First-principles data

At the evGW0@r2SCAN level, C₂Cl₄N₃P in Cmcm (at 2 GPa) shows a theoretical Eg (direct) of 6.288 eV.